compound	system	functional	remark	bond strength (BDE, 0 K) [eV]
gas-phase dissociation PH(NMe2) → P(NMe2) + H	-	r²SCAN-D4//ωB97X-D3(BJ)	not checked against measurements	3.18
gas-phase dissociation Zn(Me-amd) → Zn + Me-amd	Me-amd: N,N'-dimethylacetamidinato	r²SCAN-D4//ωB97X-D3(BJ)	not checked against measurements	1.24
gas-phase dissociation MgCl(NHMe) → MgCl + NHMe	-	PBE0-D3(BJ)//ωB97X-D3(BJ)	not checked against measurements	2.90
SiCl(NH₃) + Cl channel of gas-phase SiCl₂(NH₃) dissociation	-	B2GP-PLYP-D3(BJ)//ωB97X-D3(BJ)	not checked against measurements	4.40
gas-phase dissociation CuCp2 → CuCp + Cp	-	B2GP-PLYP-D3(BJ)//ωB97X-D3(BJ)	not checked against measurements	1.45
Ga(AsH₃) + H channel of gas-phase GaH(AsH₃) dissociation	-	ωB97M-V//ωB97X-D3(BJ)	not checked against measurements	2.86
gas-phase dissociation AlCl3(PMe3) → AlCl2(PMe3) + Cl	-	PBE0-D3(BJ)//ωB97X-D3(BJ)	not checked against measurements	5.17
the gas-phase dissociation AsF2Br → AsFBr + F	-	r²SCAN-D4//ωB97X-D3(BJ)	not checked against measurements	4.68
gas-phase dissociation SiBr(NMe2)3 → Si(NMe2)3 + Br	-	B2GP-PLYP-D3(BJ)//ωB97X-D3(BJ)	not checked against measurements	4.36
C₂F₄ → CF₂ + CF₂ (gas phase)	parent molecule: tetrafluoroethylene	r²SCAN-D4//ωB97X-D3(BJ)	not checked against measurements	3.19
gas-phase dissociation TaCl4(StBu) → TaCl3(StBu) + Cl	-	ωB97M-V//ωB97X-D3(BJ)	not checked against measurements	3.37
gas-phase dissociation IrCp(NH3) → IrCp + NH3	-	B2GP-PLYP-D3(BJ)//ωB97X-D3(BJ)	not checked against measurements	1.64
the gas-phase dissociation Ti(O)H → TiO + H	-	PBE0-D3(BJ)//ωB97X-D3(BJ)	not checked against measurements	2.38
the gas-phase dissociation AlMe(NH2) → Al(NH2) + CH3	-	CCSD(T)//ωB97X-D3(BJ)	not checked against measurements	1.62
CF₃CF₂CO + F channel of gas-phase C₂F₅COF dissociation	parent molecule: pentafluoropropionyl fluoride	B2GP-PLYP-D3(BJ)//ωB97X-D3(BJ)	not checked against measurements	4.94
the gas-phase dissociation WF6(NMe3) → WF5(NMe3) + F	-	PBE0-D3(BJ)//ωB97X-D3(BJ)	not checked against measurements	3.72
GeOF + F channel of gas-phase GeOF₂ dissociation	-	r²SCAN-D4//ωB97X-D3(BJ)	not checked against measurements	4.43
gas-phase dissociation SiEt2Cl → SiEtCl + C2H5	-	CCSD(T)//ωB97X-D3(BJ)	not checked against measurements	2.22
gas-phase dissociation WF5(SMe) → WF5 + SMe	-	PBE0-D3(BJ)//ωB97X-D3(BJ)	not checked against measurements	2.34
AsF₂ + F channel of gas-phase AsF₃ dissociation	-	r²SCAN-D4//ωB97X-D3(BJ)	not checked against measurements	4.96
Cr(O)H₂ + O channel of gas-phase CrO₂H₂ dissociation	-	ωB97M-V//ωB97X-D3(BJ)	not checked against measurements; unsure, as CCSD(T) disagrees; the double hybrid and the other functionals disagree	4.43
Al₂Cl₆ → AlCl₃ + AlCl₃ (gas phase)	-	ωB97M-V//ωB97X-D3(BJ)	not checked against measurements	1.34
the gas-phase dissociation MoOS2 → MoS2 + O	-	CCSD(T)//ωB97X-D3(BJ)	not checked against measurements; some of this molecule's thresholds have a large triples correction	5.98
the gas-phase dissociation TiF4(thf) → TiF4 + THF	thf: tetrahydrofuran	PBE0-D3(BJ)//ωB97X-D3(BJ)	not checked against measurements	0.67